* rhombohedral BaCuInZn (space group #160): r²SCAN lowest optical-branch frequency at the BZ center (negative for an imaginary mode) 50.07 cm-1
* CsK3H4 (space group I4/mmm): PBEsol (remark: without LO-TO splitting) highest phonon wavenumber at q = 0 (without LO–TO splitting) 683 cm-1